Calculated properties

Formula  Space group  System  Functional  Remark  E_surf [J/m²]
Mg2Sc3Pd4  P-3m1  (10-10)-oriented surface, 7.9 Å thick film  rev-vdW-DF2  doubtful: it includes the strain energy of another functional's geometry  1.42